When NiPtAu2 [P2/m] is calculated with LDA (remark: doubtful: it includes the strain energy of another functional's geometry), the energy of mixing from PtAu and NiAu in the R-3m structure is -2.958 meV/atom.